Calculated properties

When a C atom (bonded to H, O and 2 C) of intact adsorbed AlMe2(OiPr) on bare (110)-oriented tungsten surface (adsorbed at a surface density of 0.88 × 10¹⁴ per cm²) is calculated with r2SCAN on r2SCAN+rVV10 geometries (remark: at best metastable, as a reacted form is lower), the Bader charge on C in the ground state is 0.50 e, the Bader charge on core-ionised C, counting the hole's positive charge is -0.60 e and the Bader electrons gained by the adsorbate upon core-hole creation (overestimates the charge transfer) is 0.54.
When an Al atom (bonded to H and 2 C, and to N of the surface) of intact adsorbed AlHMe2 on pristine TiN (100) facet (adsorbed at a surface density of 0.86 × 10¹⁴ per cm²) is calculated with r2SCAN ΔSCF on r2SCAN+rVV10 geometries (remark: its lab check passed, but had no case like this; its calibration, in a metal, may not carry over), the binding energy of the Al 2p3/2 photoemission line (zero at the Fermi level, calibrated using one measured line) is 73.64 eV.